Calculated properties

## BN [F4̄3m, cubic], -1% (001) biaxial strain
non-SCC DFTB (tight binding) results
average electron effective mass: 0.52 m_e

## GaBP₂ [P4̄m2, tetragonal]
GW (G0W0 from PBE) results
theoretical energy band gap: 1.10 eV

## LiInSi [F-43m]
PBEsol+D3 results
volume per atom: 19.7 A^3/atom

## zinc-blende AlP [F-43m]
PBEsol results
compression modulus: 87 GPa
lab value: bulk modulus = 95 GPa